DFT results

Formula	Space group	Case	Method	Remark	Surface energy γ [J/m^2]
CaNiGe3	Pm-3n, cubic	(100) facet, alternative slab cut, spin polarization off	DFT (r2SCAN)	-	0.72
LaI2F	I4/m, tetragonal	(130) facet	r²SCAN+rVV10	-	0.09
Rb7SrCe3GdS12	P2	(10-1) surface	r²SCAN+rVV10	may be polar	0.46
Ca2Ir5Ga2	R-3m, rhombohedral	(10-14) facet	DFT (r2SCAN)	-	1.70